Simulation summary

compound; space group; system; functional; remark; result
27R-SiC; -; (0001) in-plane biaxial strain of -0.8%; MACE-MPA-0+D3(BJ) (machine-learned potential); -; "energy relative to the unstrained cell 2.420 meV/atom; mean in-plane stress, positive in tension -4.747 GPa"
MgHg2ZnSe4; R3m; under uniaxial strain of +2.4% in the [0001] direction, other dimensions fixed; SevenNet-0 (machine-learned potential); -; "energy relative to the unstrained cell 3.654 meV/atom; uniaxial stress, positive in tension 1.725 GPa"
Pt2Cu5Ni; I4/mmm; -2% biaxial strain in the (100) plane; PBEsol; -; "energy relative to the unstrained cell 9.957 meV/atom; mean in-plane stress, positive in tension -6.590 GPa"
zinc-blende InP; -; (110) in-plane biaxial strain of -2.25%; TM; -; "energy relative to the unstrained cell 10.63 meV/atom; mean in-plane stress, positive in tension -2.849 GPa"
Ga2SiSe; I-42d; (100) in-plane biaxial strain of -1%; r2SCAN; -; "energy relative to the unstrained cell 1.483 meV/atom; mean in-plane stress, positive in tension -1.040 GPa"
hexagonal La2O3; P-3m1; +0.75% uniaxial strain parallel to [1-100]; r2SCAN; -; "energy relative to the unstrained cell 0.251 meV/atom; uniaxial stress, positive in tension 0.643 GPa"
zincblende MgTe; -; +1.6% uniaxial strain parallel to [001]; PBEsol; -; "energy relative to the unstrained cell 0.548 meV/atom; uniaxial stress, positive in tension 0.338 GPa"
4H-SnS2; -; strained +3.38% in shear between [1-100] and [0001]; r2SCAN+D3(BJ); -; "energy relative to the unstrained cell 0.781 meV/atom; shear stress 0.315 GPa"
L12 VPd3; -; +0.75% uniaxial strain parallel to [111]; PET-OMat-S (machine-learned potential); not the ground state; "energy relative to the unstrained cell 0.711 meV/atom; uniaxial stress, positive in tension 2.027 GPa"
ZrSn2S2Se4; P3m1; -2.4% uniaxial strain parallel to [0001]; LDA; -; "energy relative to the unstrained cell 1.896 meV/atom; uniaxial stress, positive in tension -0.944 GPa"
KIrS2; R3m; +3% uniaxial strain parallel to [0001]; SCAN; -; "energy relative to the unstrained cell 4.699 meV/atom; uniaxial stress, positive in tension 2.579 GPa"
CdSe; R3m; -3% uniaxial strain parallel to [1-100]; Stillinger-Weber (force field); -; "energy relative to the unstrained cell 6.493 meV/atom; uniaxial stress, positive in tension -2.492 GPa"
Ga2O3; Pbcn; +1% biaxial strain in the (100) plane; PBEsol; -; "energy relative to the unstrained cell 1.889 meV/atom; mean in-plane stress, positive in tension 3.173 GPa"
BaLaAgS3; Cmcm; -1.5% uniaxial strain parallel to [001]; r2SCAN; -; "energy relative to the unstrained cell 1.411 meV/atom; uniaxial stress, positive in tension -1.150 GPa"
TeS2; C2; (100) in-plane biaxial strain of +1.2%; PET-OMAD-S+D3(BJ) (machine-learned potential); doubtful: it relaxed to a cell whose proportions differ from the given one's by over 8%; "energy relative to the unstrained cell 1.846 meV/atom; mean in-plane stress, positive in tension 0.982 GPa"
AuIrS2; R-3m; +2% uniaxial strain along [0001]; PET-OMAD-S+D3(BJ) (machine-learned potential); -; "energy relative to the unstrained cell 5.273 meV/atom; uniaxial stress, positive in tension 4.702 GPa"